First-principles data

Q: What does RPBE on rescaled PBEsol geometries give for the tungsten impurity atom on the (111) facet of Cu [Fm3̄m] (W substituting for a mid-terrace surface Cu atom on unreconstructed vicinal (332), close-packed B-type steps (triangular microfacet), terrace width 11.7 Å, one W per 7.6 Å of step)?
A: The magnetic moment on the W atom is 0.3 μB.

Q: What does r2SCAN with semicore states give for a Zn atom (bonded to 4 O at 1.91 to 2.03 Å) in low-density a-InGaZnO₄ model with ρ = 5.24 g·cm⁻³ (quenched sample no. 2, free of defects) (remark: such values missed their lab check; a learned potential made the glass)?
A: The ⁶⁷Zn C_Q is 20.9 MHz.

Task: estimate the r2SCAN+rVV10//rev-vdW-DF2 result for the reaction 2 Ru(EtCp)2(g) + 3 SiH2Cl2(g) → Ru2Si3(s) + 4 cyclo[C(CHCH3)CHCHCHCH](g) + 2 H2(g) + 6 HCl(g) (remark: this method missed its lab check, putting depositions too far uphill).
Answer: reaction energy without zero-point or thermal corrections 6.98 eV, reaction free energy ΔG(T = 200 °C, pi = 1 bar for each gas) 1.39 eV, reaction free energy ΔG(T = 300 °C, pi = 1 bar for each gas) 0.38 eV and reaction free energy ΔG(T = 400 °C, pi = 1 bar for each gas) -0.64 eV

Task: estimate the RPBE//rev-vdW-DF2 result for the reaction NH* → H* + N* on Al/Ni-terminated NiAl(110) precovered with 10.7 O per nm² (slab cell with a surface area of 0.94 nm²) (remark: the surface itself rearranges).
Answer: reverse barrier height, Eb,rev, from products at infinite separation on the surface 1.09 eV and change in apparent activation energy relative to the clean surface, both measured from the gas phase -0.30 eV

Q: What does r2SCAN+rVV10 give for the reaction Si-Si + HF → Si-F + H-Si of one molecule with one Si-Si bond in Si₄₄O₆₆ model of amorphous SiOₓ with x = 1.5 (at one 2.42 Å bond picked for a low transition state, with the attacked Si bonded to 2 O and 2 Si, and the leaving Si to 2 O and 2 Si at angles of 101°, 105° and 125° to the bond, at the transition state) (remark: the glass is a bond-switching model; other bonds change too)?
A: The partial charge of the attacked silicon from Bader analysis is 1.90 e, the partial charge (Bader) on the leaving Si is 1.86 e, the partial charge (Bader) on the molecule's F is -0.73 e and the transferred-H Bader charge is -0.38 e.

Q: What does r2SCAN meta-GGA give for the Mg_Si-N_O complex in low quartz (SiO₂) (charge +1, C1 symmetry, local vibrational mode: the only one, mainly a stretch of O-N) (remark: its lab check passed, but had no case like this)?
A: The isotopic shift in harmonic frequency on replacing the defect's ¹⁴N with ¹⁵N is -26.7 cm⁻¹ and the Δω_harm (¹⁶O → ¹⁸O at an O site 1.26 Å from the defect N) is -35.1 cm⁻¹.

Task: estimate the r2SCAN+rVV10 result for the coincidence interface of tetragonal WSi2(110) with Si-terminated 3C-SiC(111) (4:9 supercell match, relative rotation 0.2°, with the strain (-1.7% and -2.5%) applied to SiC) (remark: the same calculation in r2SCAN missed its lab check; an idealized interface).
Answer: work of adhesion of the interface 3.95 J/m2

Q: What does HSE06-D3//r2SCAN+rVV10 give for BCl₃(ads) on bare β-phase Si₃N₄(0001) (molecular adsorption, coverage 0.67 nm⁻²) (remark: not checked against measurements; the surface is metastable, as it has a lower form; at best metastable, as a reacted form is lower in r2SCAN+rVV10)?
A: The adsorption energy, negative when adsorption is favourable is -2.06 eV.

Q: What does DFT-LDA give for Al,F-codoped t-HfO₂ (P42/nmc) with 12.5% Al on the cation sublattice and 6.25% F on the anion sublattice (fully relaxed, single Hf₂₈Al₄O₆₀F₄ SQS) (remark: not checked against measurements; the tetragonal cell is distorted, and is tetragonal only on average)?
A: The shortest edge length of the pseudo-cubic unit cell is 4.964 Å, the intermediate axis length of the pseudocubic unit cell is 4.996 Å and the largest of the three pseudocubic cell lengths is 5.119 Å.

Q: What does r2SCAN meta-GGA give for 3C-SiC (space group F-43m) with 0.926% of the Si atoms replaced by B (4.5×10²⁰ cm⁻³) (neutral dopants in a periodic supercell, undoped r2SCAN lattice parameters, without SOC) (remark: not checked against measurements)?
A: The distance of the Fermi level below the top of the valence band when as many holes are added to the undoped host's rigid bands is 0.066 eV and the DOS at the Fermi level in the rigid-band approximation (undoped host, same hole density) is 9.5e+21 per eV per cm³.

Q: What does r2SCAN ΔSCF on r2SCAN+rVV10 geometries give for a surface Al atom (bonded to 3 O, and to F of the adsorbate; 0.3 Å above the adsorbate-free surface's top heavy atom; one of 2 alike) beside the adsorbed product of the step MoF6 → MoF5* + F* on bare α-Al2O3(0001) (coverage 0.73 per nm²) (remark: its lab check passed, but had no case like this; the product may have lower forms)?
A: The Al 2p3/2 core-level shift with respect to the substrate line is 0.43 eV, the Al 2p3/2 XPS shift due to initial-state effects, measured from the substrate's own peak is 0.03 eV and the core-hole screening contribution to the Al 2p3/2 BE shift relative to the substrate signal is 0.40 eV.

Q: What does ωB97X-D3(BJ) give for an intermediate in the gas-phase ligand-exchange reaction In(CH₃)₃ + BH₃ → InH(CH₃)₂ + BH₂CH₃ (singlet, with both the reactant and the product bonds)?
A: The distance between the B and C atoms that become bonded in the reaction is 1.67 Å and the Mayer bond order of the B–C bond formed in the reaction is 0.95.

Q: What does r2SCAN-D4//PBE0-D3(BJ) give for the gas-phase reaction InH3 + NH3 → InH2(NH2) + H2 (remark: not checked against measurements; the barrier from the reactants' complex may be much higher)?
A: The Δ‡H (one step, 298 K, from separated reactants) is 54.7 kJ/mol.

Q: What does PBEsol + a wind-force scattering model give for the jump of one matrix titanium atom into an adjacent vacant titanium site in TiAl₂ [Cmmm] (initial and final sites 3.78 Å apart, fractional Δr = (0, -0.31, 0), lattice parameter a smaller than b) (remark: the same calculation in r2SCAN missed its lab check; may depend on the cell's size; another atom leaves its site on the way; the calculated sign isn't robust; its sign is often wrong in transition metals)?
A: The wind effective valence times resistivity, K, with the current parallel to the atomic jump (negative sign for a wind force along the electron flow) is 18 μΩ·cm.

Task: estimate the RPBE on r2SCAN geometries result for an extra Mo atom in amorphous Pd80Si20 (relaxed from the largest voids, mean over sites) (remark: the same calculation in r2SCAN missed its lab check; a learned potential made the glass; the electronic state varies in some hops; single hops understate the barrier to diffusion).
Answer: smallest single-jump activation barrier 0.92 eV

Task: estimate the B2GP-PLYP-D3(BJ)//ωB97X-D3(BJ) result for the gas-phase dissociation SiCl3(NHMe) → SiCl2(NHMe) + Cl (remark: not checked against measurements).
Answer: dissociation energy at 0 K 4.69 eV

Q: What does r2SCAN+rVV10 give for a freestanding anatase-phase (I41/amd) TiO₂ nanosheet with (001) faces and 6 cation layers (8 adsorbed H₂O per face in a 2×2 cell (57 Å²)) (remark: not checked against measurements; these methods wrongly put other TiO2 phases below rutile)?
A: The energy above the bulk rutile polymorph (P42/mnm) plus free H₂O at 0 K is -285.1 meV per cation and the excess energy of the underlying bulk polymorph over bulk rutile (P42/mnm) is -4.3 meV per cation.

Q: What does DFT (PBEsol) give for wurtzite AlN with Zn on 8.33% of the cation sites and Ti on 8.33% of the cation sites ((0001) film at -3% biaxial strain, one quasi-random Al40Zn4Ti4N48 cell) (remark: not checked against measurements)?
A: The ε11^S (static, ⊥ c) is 8.96 and the κ33 (static, fixed strain) is 11.14.

Q: What does transition-state theory on ωB97M-V//r2SCAN+rVV10 with a CCSD(T) cluster correction give for the reaction Si2H6(g) + H* → SiH3* + SiH4(g) (exchange with a surface group; the molecule's Si atom gives one of its own H atoms to the leaving group, and takes the surface's) at a surface Si atom at a step's edge on Si(001)-(2×1)-H surface with SB steps (unrebonded) (in-plane supercell area 4.73 nm²) (remark: not checked against measurements)?
A: The common logarithm of the rate constant in s⁻¹ for the adsorbed reactant to cross the barrier at 800 °C is 3.3 and the common logarithm of the rate constant in s⁻¹ for the adsorbed reactant to cross the barrier at 1000 °C is 4.7.

Task: estimate the B2GP-PLYP-D3(BJ)//ωB97X-D3(BJ) result for gaseous CuBr (name: copper monobromide) (remark: includes a large, rough spin-orbit shift).
Answer: ionization energy without geometry relaxation 9.55 eV

Task: estimate the RPBE//rev-vdW-DF2 result for the reaction Al(C2H5)3* → Al(C2H5)2* + C2H5* on Al-terminated θ-CuAl2(001) precovered with 1.1 dmap per nm² (1.83 nm² cell, dmap: 1-dimethylamino-2-propoxide) (remark: the saddle has no imaginary mode on a rigid slab; the saddle is mainly another motion than the bond's breaking; the clean surface's cell may differ in width).
Answer: change in apparent activation energy relative to the clean surface, both measured from the gas phase 0.23 eV

Q: What does HSE06 on r2SCAN+rVV10 geometries give for wurtzite-type AlN with beryllium substituted on 12.5% and silicon on 12.5% of the cation sites (zero stress, single Al₃₆Be₆Si₆N₄₈ SQS, homogeneous polarization switching via the nonpolar h-BN-like phase)?
A: The calculated bandgap (at the transition state) is 4.18 eV.

Q: What does ωB97M-V//r2SCAN+rVV10 give for the reaction Ga* + 3 Hacnac(g) → Ga vacancy holding 3 H + Ga(acnac)3(g) (acnac = 4-iminopent-2-en-2-olate) at a top Ga atom (originally bonded to 3 O) on pristine β-Ga₂O₃(010) (1.37 nm² slab cell) (remark: r2SCAN+rVV10 missed its lab check on which materials etch; the surface is metastable, as it has a lower form)?
A: The ΔE_overall per atom removed is -3.56 eV.

Q: What does transition-state theory on rev-vdW-DF2//r2SCAN+rVV10 give for the reaction Hf(MeCp)2Me2 → C14H19Hf* + H* (by C-H scission; Hf(MeCp)2Me2 = dimethylbis(methylcyclopentadienyl)hafnium) at a full inhibitor layer of aniline (bound by aniline → C6H6N* + ½ H2; 2.0 per nm²) on bare tungsten(110) (A = 1.48 nm², P = 10 Pa) (remark: not checked against measurements; an unconfirmed saddle; assumes that the H is carried off; with estimated vibrations)?
A: The log10 of the net rate per site in s⁻¹ at 150 °C, ignoring competing reactions is 0.3, the log10 of the net rate per site in s⁻¹ at 250 °C, ignoring competing reactions is -0.4 and the log10 of the net rate per site in s⁻¹ at 350 °C, ignoring competing reactions is -0.8.

Task: estimate the HISS result for fluorine incorporated in place of oxygen in an amorphous In-Ga-O network (In-to-Ga ratio of 2 to 1) (O site initially coordinated by four In (2.16, 2.17, 2.25, 2.30 Å), Fermi level at the CBM, chemical potentials from ½F₂ and ½O₂) (remark: a learned potential made the glass; not checked against measurements; one site in one model; may include the glass's own relaxation).
Answer: formation energy at charge +1 -0.93 eV

Task: estimate the DD-PBE0 result for N on O's site in amorphous In-Ga-Zn oxide (In:Ga:Zn = 3:1:1) (at an O site originally bonded to Zn at 2.00 Å, Zn at 2.06 Å, In at 2.12 Å, In at 2.21 Å, Fermi level at the conduction band minimum, against ½N2 and ½O2) (remark: a learned potential made the glass; not checked against measurements, and a related check on crystals missed; a single hole may be bound too weakly; one site in one model).
Answer: formation energy at charge 0 4.85 eV

Q: What does HSE06+rVV10 on r2SCAN+rVV10 geometries give for one Na atom on free-standing graphene with a four-atom hole (one C and its three neighbours) (remark: the same calculation in r2SCAN+rVV10 missed its lab check)?
A: The E_ads at the most favorable site, referenced to the isolated atom, positive for binding is 2.61 eV, the transition-state energy for penetration relative to the free atom is -1.81 eV, the energy at the most stable site relative to an adatom on the pristine sheet is -1.81 eV and the energy of the penetration transition state referenced to the adatom on the pristine sheet is -1.01 eV.

Q: What does RPBE//rev-vdW-DF2 give for the bond scission of adsorbed SiI₂CH₃ that gives CH₃* and SiI₂* on the Si-terminated (101̄2) surface of NbSi₂?
A: The energy barrier for the surface reaction from the adsorbed initial state is 1.12 eV.

Task: estimate the r2SCAN+rVV10 result for an O atom (in C4H10O3P; bonded to H and P; donating an H bond to O) of reacted BuPO3H2 (split into C4H10O3P (on Hf) and H (on O)) on hydroxylated monoclinic HfO₂(1̄11) surface (2.3 terminal OH/nm², 2.3 bridging OH/nm²) (surface coverage 0.76 nm⁻²) (remark: other products may be lower).
Answer: O–H bond length 1.00 Å, O–P bond length 1.57 Å, d(H···O) of the donated H-bond 1.66 Å and perpendicular height above the outermost heavy atom of the adsorbate-free substrate 1.3 Å

Q: What does HSE06//r2SCAN+rVV10 give for the removal of one surface atom as SiO(g) on Cl-passivated Si₀.₅Ge₀.₅(100)-2×1 (1 Cl/dimer atom) at an added O coverage of 19.6 atoms nm⁻² (1.23 nm² slab cell) (remark: not checked against measurements; a rebuilt layer, which a real surface needn't reach; an upper bound; one random arrangement of the alloy)?
A: The removal energy of the most easily removed site found, with surface species providing any ligands is 6.21 eV.

Task: estimate the rev-vdW-DF2 on r2SCAN+rVV10 geometries result for the reaction Si-O + H2O → Si-OH + H-O of one molecule with one Si-O bond in BSG (Si₃₀B₈O₇₂, B:Si = 4:15) (for one representative 1.62 Å Si–O bond, attacked Si coordinated by 4 O, leaving O by 2 Si, Si–O–Si angle 136°) (remark: the same calculation in r2SCAN+rVV10 missed its lab check on reaction energies; the glass is a bond-switching model).
Answer: ΔE_rxn (vs. free molecule + empty glass, negative = favourable) 0.50 eV

Task: estimate the r2SCAN ΔSCF on r2SCAN+rVV10 geometries result for a surface Ru atom (bonded to 9 Ru, and to N of the adsorbate; 1.2 Å below the adsorbate-free surface's top heavy atom) beside intact adsorbed 1,2,4-triazole on Ru(0001)-(2×2) with 0.25 ML of O in hcp sites (surface coverage 0.99 nm⁻²) (remark: its lab check passed, but had no case like this).
Answer: BE(Ru 3d5/2) relative to the Fermi edge with single-line experimental calibration 279.73 eV, Ru 3d5/2 core-level shift with respect to the substrate line -0.26 eV, Ru 3d5/2 XPS shift due to initial-state effects, measured from the substrate's own peak -0.25 eV and core-hole screening contribution to the Ru 3d5/2 BE shift relative to the substrate signal -0.01 eV